DFT results

[DFT (r2SCAN)] RuCuGa2 [P4/mmm, tetragonal]: formation energy from the elements = -0.21 eV per atom
[PET-MAD-S 1.6 (machine-learned potential)] InGa5P6 [P-4m2, tetragonal]: formation energy from the elements = -0.48 eV per atom
[PET-OMat-S (machine-learned potential)] SrPbSSe [P4/mmm, tetragonal]: formation energy from the elements = -1.32 eV per atom
[optB88-vdW] Mg3Sc3Pt2 [P-62m]: formation energy from the elements = -0.73 eV per atom
[PET-OMAD-S (machine-learned potential)] CdZn5Se3Te3 [P3m1]: formation energy from the elements = -0.48 eV per atom
[hybrid DFT (HSE06)] A15 Mo3Ge [Pm-3n, cubic]: formation energy from the elements = -0.17 eV per atom [measured: formation enthalpy = -21 kJ/mol]
[MACE-MPA-0 (machine-learned potential)] RuLiZn2 [P4/mmm, tetragonal]: formation energy from the elements = -0.20 eV per atom
[MS-PBEl] MgZr3 [Pmmn, orthorhombic] (remark: doubtful: it includes the strain energy of another functional's geometry): formation energy from the elements = 0.04 eV per atom
[hybrid DFT (HSE06)] CaRhAg [Imma, orthorhombic] (remark: doubtful: it includes the strain energy of another functional's geometry): formation energy from the elements = -0.30 eV per atom
[MACE-MPA-0 (machine-learned potential)] YTiS [P4/nmm, tetragonal]: formation energy from the elements = -1.17 eV per atom
[mBEEF] lithium orthovanadate [P-43m, cubic]: formation energy from the elements = -2.60 eV per atom
[DFT (PBEsol)] Pb4HgSSe4 [R3m]: formation energy from the elements = -0.28 eV per atom